Calculated properties

PBEsol ΔSCF on r2SCAN+rVV10 geometries gives an O atom (bonded to C, and to Si of the surface) of intact adsorbed EtCOOH on SiO$_2$ (amorphous, dried, strained and exposed Si, free OH: 1.4/nm²) (adsorbed at an areal density of 0.69/nm²) (remark: its lab check passed, but had no case like this; one small patch, and a learned potential made the glass; the surface is metastable, as it has a lower form; at best metastable, as a reacted form is lower) an O 1s binding energy (referenced to the vacuum level of the adsorbate-free surface, calibrated to one measured line) of 539.71 eV and an E$_B$(O 1s) − E$_B$(substrate O 1s) of 1.53 eV.
r2SCAN ΔSCF on r2SCAN+rVV10 geometries gives an O atom (in C2F3O2; bonded to C; accepting an H bond from O) of reacted CF3COOH (split into C2F3O2 (on Al) and H (on O)) on clean (0001)-oriented α-Al$_2$O$_3$ surface (adsorbed at an areal density of 0.73/nm²) (remark: its lab check passed, but had no case like this; other products may be lower; less sure, as electrons probably drifted into a level that the hole pulls down) an O 1s binding energy (referenced to the vacuum level of the adsorbate-free surface, calibrated to one measured line) of 537.40 eV, an E$_B$(O 1s) − E$_B$(substrate O 1s) of 2.06 eV and a core-hole screening contribution to the O 1s BE shift relative to the substrate signal of 0.63 eV.
HSE06 ΔSCF on r2SCAN+rVV10 geometries predicts that an O atom (in ClMoO2; bonded to Mo) of the adsorbed product of the step O-H* + MoO2Cl2 → O-MoO2Cl* + HCl on monoclinic HfO$_2$(001) hydroxylated to 7.6 bridged OH groups/nm² (adsorbed at an areal density of 0.95/nm²) (remark: its lab check passed, but had no case like this; the product may have lower forms) has an O 1s binding energy (referenced to the vacuum level of the adsorbate-free surface, calibrated to one measured line) of 535.88 eV and an E$_B$(O 1s) − E$_B$(substrate O 1s) of 0.57 eV.